DFT results

With non-spin-polarized r2SCAN+rVV10//rev-vdW-DF2 in VASP, we obtain for the reaction SiClCH2CHCH2* → SiCH2CHCH2* + Cl* on CoSi2(110) (remark: the same calculation in rev-vdW-DF2 missed its lab check; these minima needn't be the lowest) a forward barrier from the local minimum just before the transition state of 0.349 eV and a reverse barrier from the local minimum just after the transition state of 0.626 eV.